Compound, Case, Functional, Remark, Result
SiICH3* → SiCH3* + I* on the Si-terminated NbSi2(10-12) surface, -, harmonic transition-state theory on optB88-vdW//rev-vdW-DF2, the same calculation in rev-vdW-DF2 missed its lab check on barriers, "log10(k1/s⁻¹), forward step, T = 200 °C 12.6; log10(k1/s⁻¹), forward step, T = 300 °C 12.6; log10(k1/s⁻¹), forward step, T = 400 °C 12.7; log10 of the site-normalized backward rate constant in s⁻¹ at unit coverages, 300 °C 4.6"
reaction Ti(Cp)* → Ti* + (Cp)* on Si-terminated C49-TiSi2(021) (axes a < c < b), -, harmonic transition-state theory on rev-vdW-DF2, "this method missed its lab check on barriers; no saddle, and the path may rise further", "log10(k1/s⁻¹), forward step, T = 200 °C -12.2; log10(k1/s⁻¹), forward step, T = 300 °C -7.8; log10(k1/s⁻¹), forward step, T = 400 °C -4.7; log10 of the site-normalized backward rate constant in s⁻¹ at unit coverages, 300 °C 9.5"
*AlFI → *AlF + *I on the Al/Ni-terminated NiAl(110) facet, -, harmonic transition-state theory on r2SCAN+rVV10//rev-vdW-DF2, the same calculation in rev-vdW-DF2 missed its lab check on barriers, "log10(k1/s⁻¹), forward step, T = 200 °C 11.1; log10(k1/s⁻¹), forward step, T = 300 °C 11.4; log10(k1/s⁻¹), forward step, T = 400 °C 11.6; log10 of the site-normalized backward rate constant in s⁻¹ at unit coverages, 300 °C 9.6"
the reaction O2* → 2 O* on Si-terminated Mo5Si3(110), -, harmonic transition-state theory on RPBE//rev-vdW-DF2, it probably has a faster way to split, "log10(k1/s⁻¹), forward step, T = 200 °C 12.9; log10(k1/s⁻¹), forward step, T = 300 °C 13.0; log10(k1/s⁻¹), forward step, T = 400 °C 13.0; log10 of the site-normalized backward rate constant in s⁻¹ at unit coverages, 300 °C -21.6; log10 of the reaction probability per incident gas molecule at 300 °C 0.0"
Ru(CH3C(CH2)C(CH2)CH2)* → Ru* + CH3C(CH2)C(CH2)CH2* on Ru(10-15), -, harmonic transition-state theory on optB88-vdW//rev-vdW-DF2, "the same calculation in rev-vdW-DF2 missed its lab check on barriers; the saddle has no imaginary mode on a rigid slab; the barrier may be far too high, as the path may not begin at the reactant's lowest pose", "log10(k1/s⁻¹), forward step, T = 200 °C 4.8; log10(k1/s⁻¹), forward step, T = 300 °C 6.3; log10(k1/s⁻¹), forward step, T = 400 °C 7.4; log10 of the site-normalized backward rate constant in s⁻¹ at unit coverages, 300 °C 7.9"
scission of Ir(CH2CHCH2)* into Ir(CH2CCH2)* and H* on the (011) face of IrSi terminated by Si (axes b < a < c), -, harmonic transition-state theory on rev-vdW-DF2, "this method missed its lab check on barriers; the barrier may be too low, as DFT didn't follow the whole path", "log10(k1/s⁻¹), forward step, T = 200 °C 0.3; log10(k1/s⁻¹), forward step, T = 300 °C 2.5; log10(k1/s⁻¹), forward step, T = 400 °C 4.0; log10 of the site-normalized backward rate constant in s⁻¹ at unit coverages, 300 °C 8.5"
reaction Ni(tmeda)Cl2* + SiCl3* → Ni(tmeda)Cl* + SiCl4* on Ni/Si-terminated NiSi(111), tmeda: tetramethylethylenediamine, harmonic transition-state theory on optB88-vdW//rev-vdW-DF2, "the same calculation in rev-vdW-DF2 missed its lab check on barriers; the path may rise further; only an estimate, as no saddle converged", "common logarithm of the rate constant of the forward reaction in s⁻¹ per site, at 200 °C and unit coverages 6.3; common logarithm of the rate constant of the forward reaction in s⁻¹ per site, at 300 °C and unit coverages 7.3; common logarithm of the rate constant of the forward reaction in s⁻¹ per site, at 400 °C and unit coverages 7.9; log10 of the site-normalized backward rate constant in s⁻¹ at unit coverages, 300 °C 4.7"
dissociation of adsorbed C2H2 into 2 adsorbed CH on the Si-terminated TaSi2(10-12) surface, -, harmonic transition-state theory on r2SCAN+rVV10//rev-vdW-DF2, the same calculation in rev-vdW-DF2 missed its lab check on barriers, "log10(k1/s⁻¹), forward step, T = 200 °C 5.1; log10(k1/s⁻¹), forward step, T = 300 °C 6.5; log10(k1/s⁻¹), forward step, T = 400 °C 7.5; log10 of the site-normalized backward rate constant in s⁻¹ at unit coverages, 300 °C 1.5; log10 of the reaction probability per incident gas molecule at 300 °C 0.0"
reaction MoO(PhEt)* → MoO* + PhEt* on Mo(110), PhEt: ethylbenzene, harmonic transition-state theory on r2SCAN+rVV10//rev-vdW-DF2, the same calculation in rev-vdW-DF2 missed its lab check on barriers; the saddle has no imaginary mode on a rigid slab, "log10(k1/s⁻¹), forward step, T = 200 °C 5.1; log10(k1/s⁻¹), forward step, T = 300 °C 6.5; log10(k1/s⁻¹), forward step, T = 400 °C 7.4; log10 of the site-normalized backward rate constant in s⁻¹ at unit coverages, 300 °C 8.7"
RhCl(PF3)2_ads + Al(CH3)2_ads → Al(CH3)2Cl_ads + Rh(PF3)2_ads over Rh(211), -, harmonic transition-state theory on optB88-vdW//rev-vdW-DF2, "the same calculation in rev-vdW-DF2 missed its lab check on barriers; a bond is so stretched that an adsorbate may be little more than its pieces; the barrier may be far too high, as the path may not begin at the reactant's lowest pose; only an estimate, as no saddle converged", "common logarithm of the rate constant of the forward reaction in s⁻¹ per site, at 200 °C and unit coverages 5.3; common logarithm of the rate constant of the forward reaction in s⁻¹ per site, at 300 °C and unit coverages 6.6; common logarithm of the rate constant of the forward reaction in s⁻¹ per site, at 400 °C and unit coverages 7.6"
the reaction Ru(CH3)F4* + H* → RuF4* + CH4* on Al-terminated RuAl(100), -, harmonic transition-state theory on RPBE//rev-vdW-DF2, "the saddle is only one stage's, and another may be higher; a much lower path may exist; DFT didn't follow the whole path", "common logarithm of the rate constant of the forward reaction in s⁻¹ per site, at 200 °C and unit coverages -3.2; common logarithm of the rate constant of the forward reaction in s⁻¹ per site, at 300 °C and unit coverages -0.4; common logarithm of the rate constant of the forward reaction in s⁻¹ per site, at 400 °C and unit coverages 1.5; log10 of the site-normalized backward rate constant in s⁻¹ at unit coverages, 300 °C -5.9"
CH3CH2C(O)CHCHCHCH* dissociation to CH3CHC(O)CHCHCHCH* + H* at the (111) surface of iridium, -, harmonic transition-state theory on rev-vdW-DF2, this method missed its lab check on barriers, "log10(k1/s⁻¹), forward step, T = 200 °C 8.4; log10(k1/s⁻¹), forward step, T = 300 °C 9.0; log10(k1/s⁻¹), forward step, T = 400 °C 9.5; log10 of the site-normalized backward rate constant in s⁻¹ at unit coverages, 300 °C 5.2"
the reaction WF2* + H* → WF* + HF* on Si-terminated tetragonal WSi2(112), -, harmonic transition-state theory on optB88-vdW//rev-vdW-DF2, "the same calculation in rev-vdW-DF2 missed its lab check on barriers; the saddle is only one stage's, and another may be higher; DFT didn't follow the whole path", "common logarithm of the rate constant of the forward reaction in s⁻¹ per site, at 200 °C and unit coverages -0.2; common logarithm of the rate constant of the forward reaction in s⁻¹ per site, at 300 °C and unit coverages 2.1; common logarithm of the rate constant of the forward reaction in s⁻¹ per site, at 400 °C and unit coverages 3.7; log10 of the site-normalized backward rate constant in s⁻¹ at unit coverages, 300 °C 8.5"
Al(C2H5)2* + TaBr5* → Al(C2H5)2Br* + TaBr4* on Al3Ta(110) (Al termination), -, harmonic transition-state theory on rev-vdW-DF2, this method missed its lab check on barriers; a lower minimum lies just before the saddle, "common logarithm of the rate constant of the forward reaction in s⁻¹ per site, at 200 °C and unit coverages 12.4; common logarithm of the rate constant of the forward reaction in s⁻¹ per site, at 300 °C and unit coverages 12.2; common logarithm of the rate constant of the forward reaction in s⁻¹ per site, at 400 °C and unit coverages 12.0"
"RhH(PF3)3* → RhH(PF3)2* + PF3* over the Si-terminated (011) facet of RhSi (MnP-type structure, b < a < c)", -, harmonic transition-state theory on r2SCAN+rVV10//rev-vdW-DF2, the same calculation in rev-vdW-DF2 missed its lab check on barriers, "log10(k1/s⁻¹), forward step, T = 200 °C 8.2; log10(k1/s⁻¹), forward step, T = 300 °C 8.9; log10(k1/s⁻¹), forward step, T = 400 °C 9.3; log10 of the site-normalized backward rate constant in s⁻¹ at unit coverages, 300 °C 3.9"
reaction TiCpCl* → TiCl* + (Cp)* on Al-terminated Al3Ti(110), -, harmonic transition-state theory on RPBE//rev-vdW-DF2, "only an estimate, as no saddle converged", "log10(k1/s⁻¹), forward step, T = 200 °C -2.8; log10(k1/s⁻¹), forward step, T = 300 °C 0.0; log10(k1/s⁻¹), forward step, T = 400 °C 1.9; log10 of the site-normalized backward rate constant in s⁻¹ at unit coverages, 300 °C 6.9"
SiF2I2* → SiF2I* + I* on the Si-terminated CoSi2(111) surface, -, harmonic transition-state theory on r2SCAN+rVV10//rev-vdW-DF2, the same calculation in rev-vdW-DF2 missed its lab check on barriers, "log10(k1/s⁻¹), forward step, T = 200 °C 9.1; log10(k1/s⁻¹), forward step, T = 300 °C 9.7; log10(k1/s⁻¹), forward step, T = 400 °C 10.2; log10 of the site-normalized backward rate constant in s⁻¹ at unit coverages, 300 °C -4.4; log10 of the reaction probability per incident gas molecule at 300 °C -3.4"
Ir(C2H5)(CO)3* → Ir(CO)3* + C2H5* on Al/Ir-terminated IrAl(110), -, harmonic transition-state theory on optB88-vdW//rev-vdW-DF2, the same calculation in rev-vdW-DF2 missed its lab check on barriers, "log10(k1/s⁻¹), forward step, T = 200 °C 0.1; log10(k1/s⁻¹), forward step, T = 300 °C 2.2; log10(k1/s⁻¹), forward step, T = 400 °C 3.7; log10 of the site-normalized backward rate constant in s⁻¹ at unit coverages, 300 °C 0.5"
CH3N(CH)CHCN(CH3)CH3* + O* -> CH3N(CH)CHCN(CH2)CH3* + OH* on Co (0001), -, harmonic transition-state theory on optB88-vdW//rev-vdW-DF2, the same calculation in rev-vdW-DF2 missed its lab check on barriers, "common logarithm of the rate constant of the forward reaction in s⁻¹ per site, at 200 °C and unit coverages -0.4; common logarithm of the rate constant of the forward reaction in s⁻¹ per site, at 300 °C and unit coverages 1.9; common logarithm of the rate constant of the forward reaction in s⁻¹ per site, at 400 °C and unit coverages 3.6; log10 of the site-normalized backward rate constant in s⁻¹ at unit coverages, 300 °C 3.8"
*CH3CC → *CH2CC + *H on the Al/Rh-terminated RhAl(110) facet, -, harmonic transition-state theory on rev-vdW-DF2, this method missed its lab check on barriers, "log10(k1/s⁻¹), forward step, T = 200 °C 1.8; log10(k1/s⁻¹), forward step, T = 300 °C 3.7; log10(k1/s⁻¹), forward step, T = 400 °C 5.1; log10 of the site-normalized backward rate constant in s⁻¹ at unit coverages, 300 °C 6.9"
elementary step *BO → *B + *O on the Al/Sc-terminated (111) surface of Al3Sc, -, harmonic transition-state theory on rev-vdW-DF2, this method missed its lab check on barriers; the saddle has no imaginary mode on a rigid slab; the surface itself rearranges, "log10(k1/s⁻¹), forward step, T = 200 °C 7.4; log10(k1/s⁻¹), forward step, T = 300 °C 8.3; log10(k1/s⁻¹), forward step, T = 400 °C 9.0"
*CH3NC(CH3)NCH → *CH3NC(CH3)NC + *H on the Co/Si-terminated CoSi(100) facet, -, harmonic transition-state theory on rev-vdW-DF2, this method missed its lab check on barriers; the saddle has no imaginary mode on a rigid slab; a much lower path may exist, "log10(k1/s⁻¹), forward step, T = 200 °C 2.4; log10(k1/s⁻¹), forward step, T = 300 °C 4.2; log10(k1/s⁻¹), forward step, T = 400 °C 5.5; log10 of the site-normalized backward rate constant in s⁻¹ at unit coverages, 300 °C 7.6"
*Ti(NH2)F3 → *Ti(NH2)F2 + *F on the N/Ti-terminated TiN(100) facet, -, harmonic transition-state theory on RPBE//rev-vdW-DF2, -, "log10(k1/s⁻¹), forward step, T = 200 °C -5.3; log10(k1/s⁻¹), forward step, T = 300 °C -2.0; log10(k1/s⁻¹), forward step, T = 400 °C 0.3; log10 of the site-normalized backward rate constant in s⁻¹ at unit coverages, 300 °C 6.3"
the reaction Ni(CH2CHCH)(Cp)* → Ni(Cp)* + CH2CHCH* on Ni-terminated δ-Ni2Si(100) (axes b < a < c), -, harmonic transition-state theory on rev-vdW-DF2, this method missed its lab check on barriers, "log10(k1/s⁻¹), forward step, T = 200 °C 9.3; log10(k1/s⁻¹), forward step, T = 300 °C 10.0; log10(k1/s⁻¹), forward step, T = 400 °C 10.5; log10 of the site-normalized backward rate constant in s⁻¹ at unit coverages, 300 °C 10.3"